{"compound": "orthorhombic GaRhGe", "space_group": "#46", "method": "DFT-r2SCAN", "colour CIELAB (L*)": 80, "colour CIELAB (a*)": 1, "colour CIELAB (b*)": 9, "colour CIELAB (C*)": 9}
{"compound": "Laves phase U2Fe3Ge", "space_group": "P63/mmc", "method": "DFT-r2SCAN", "colour CIELAB (L*)": 81, "colour CIELAB (a*)": 1, "colour CIELAB (b*)": 3, "colour CIELAB (C*)": 3}